rev-vdW-DF2 predicts that a PtSe<sub>2</sub>-supported SnSSe layer (S-Sn-Se upward) in AbC CaB registry (stacking written from the bottom layer up, anion sites capitalized, lattice mismatch fully accommodated by strain) (remark: not checked against measurements; sensitive to the choice of valence shells) has an E − E(AbC AbC) of 117.17 meV per unit cell and an interlayer distance between facing atomic planes of 3.688 Å.

DFT (LDA) gives a parallel bilayer of CdBr2 in AbC CaB stacking (stacking notation starts at the bottom, capitals mark anions) (remark: not checked against measurements) an E − E(AbC AbC) of 50.79 meV per unit cell and an interlayer distance between facing atomic planes of 3.722 Å.

r²SCAN+rVV10 gives a parallel bilayer of CdI2 in AbC CaB stacking (stacking notation starts at the bottom, capitals mark anions) (remark: not checked against measurements) an E − E(AbC AbC) of 72.08 meV per unit cell and an interlayer distance between facing atomic planes of 4.223 Å.

HSE06-D3(BJ) on r²SCAN+rVV10 geometries gives a parallel bilayer of MgCl2 on PtSe2 in AbC CaB stacking (sites lettered from the bottom, anions in capitals, strained to a common lattice) (remark: not checked against measurements; sensitive to the layer spacing, which this method didn't relax) an E − E(AbC AbC) of 85.42 meV per unit cell.

DFT (LDA) gives a bilayer of HfSSe (Se-Hf-S from the bottom) on HfSSe (S-Hf-Se from the bottom) in AbC CaB stacking (stacking notation starts at the bottom, capitals mark anions) (remark: not checked against measurements) an E − E(AbC AbC) of 87.63 meV per unit cell and an interlayer distance between facing atomic planes of 3.537 Å.

r²SCAN+rVV10 predicts that a ZrSe<sub>2</sub>-supported ZrSSe layer (S-Zr-Se upward) in AbC CaB registry (stacking written from the bottom layer up, anion sites capitalized, lattice mismatch fully accommodated by strain) (remark: not checked against measurements) has an E − E(AbC AbC) of 79.06 meV per unit cell, an interlayer distance between facing atomic planes of 3.627 Å and an electrostatic potential step Δφ across the slab (vacuum above minus below) of -80.7 mV.

r²SCAN+rVV10 predicts that a SnSSe-on-SnS<sub>2</sub> heterobilayer at a fractional upper-layer shift of 5/6 of the long unit-cell diagonal from the AbC CaB registry, SnSSe ordered Se-Sn-S bottom to top (heterostructure strained to a common lattice, labels start at the bottom plane, capital letters mark anions, AbC AbC stacking sits at 1/3) (remark: not checked against measurements) has an E − E(AbC AbC) of 49.71 meV per unit cell, an interlayer distance between facing atomic planes of 3.554 Å and an electrostatic potential step Δφ across the slab (vacuum above minus below) of -301.8 mV.

r²SCAN+rVV10 gives a bilayer of PtSSe (Se-Pt-S from the bottom) on PtSSe (S-Pt-Se from the bottom) midway between AbC AbC and AbC BcA stacking (stacking notation starts at the bottom, capitals mark anions) (remark: not checked against measurements) an E − E(AbC AbC) of 16.57 meV per unit cell and an interlayer distance between facing atomic planes of 3.279 Å.

HSE06-D3(BJ) on r²SCAN+rVV10 geometries predicts that a bilayer of ZrSSe (Se-Zr-S from the bottom) on ZrSSe (S-Zr-Se from the bottom) in AbC CaB stacking (sites lettered from the bottom, anions in capitals) (remark: not checked against measurements; sensitive to the layer spacing, which this method didn't relax) has an E − E(AbC AbC) of 139.52 meV per unit cell.

optB86b-vdW gives a parallel bilayer of CdI2-type ZnBr2 on SnSe2 midway between AbC AbC and AbC BcA stacking (stacking written from the bottom layer up, anion sites capitalized, lattice mismatch fully accommodated by strain) (remark: not checked against measurements; sensitive to the choice of valence shells) an E − E(AbC AbC) of 17.04 meV per unit cell and an interlayer distance between facing atomic planes of 3.311 Å.

r²SCAN+rVV10 gives the SnSSe-on-ZrSe<sub>2</sub> bilayer, AbC BcA stacked, with the SnSSe layer ordered S-Sn-Se upward (stacking written from the bottom layer up, anion sites capitalized, lattice mismatch fully accommodated by strain) (remark: not checked against measurements) an E − E(AbC AbC) of 18.40 meV per unit cell, an interlayer distance between facing atomic planes of 3.141 Å, an electrostatic potential step Δφ across the slab (vacuum above minus below) of 216.3 mV, a rigid-layer shear (C) mode frequency of 13.0 cm^-1, a LB mode frequency (rigid-layer approximation) of 29.7 cm^-1 and a sheet density of electrons donated by the lower layer to the upper layer of 2.69 ×10¹² cm⁻².

DFT (LDA) gives a parallel bilayer of CaI2 in AbC CaB stacking (stacking notation starts at the bottom, capitals mark anions) (remark: not checked against measurements) an E − E(AbC AbC) of 63.85 meV per unit cell and an interlayer distance between facing atomic planes of 4.048 Å.

r²SCAN+rVV10 predicts that a bilayer of PtSSe (S-Pt-Se from the bottom) on ZrS2 midway between AbC AbC and AbC BcA stacking (sites lettered from the bottom, anions in capitals, strained to a common lattice) (remark: not checked against measurements) has an E − E(AbC AbC) of 30.35 meV per unit cell, an interlayer distance between facing atomic planes of 3.088 Å and an electrostatic potential step Δφ across the slab (vacuum above minus below) of 709.9 mV.

HSE06-D3(BJ) on r²SCAN+rVV10 geometries gives a bilayer of ZrSSe (S-Zr-Se from the bottom) on PtSe2 in AbC CaB stacking (sites lettered from the bottom, anions in capitals, strained to a common lattice) (remark: not checked against measurements; sensitive to the layer spacing, which this method didn't relax) an E − E(AbC AbC) of 154.30 meV per unit cell.

r²SCAN+rVV10 gives a parallel bilayer of CdI2-type PbCl2 with its upper layer shifted 5/6 of the cell's long diagonal from AbC CaB stacking (bottom-up stacking notation with anions in capitals, the AbC AbC registry lies at 1/3) (remark: not checked against measurements) an E − E(AbC AbC) of 52.25 meV per unit cell and an interlayer distance between facing atomic planes of 3.331 Å.

HSE06-D3(BJ) on r²SCAN+rVV10 geometries gives a bilayer of BiTeBr (Br-Bi-Te from the bottom) on BiTeBr (Te-Bi-Br from the bottom) in AbC BcA stacking (stacking notation starts at the bottom, capitals mark anions) (remark: not checked against measurements; sensitive to the layer spacing, which this method didn't relax) an E − E(AbC AbC) of 3.47 meV per unit cell.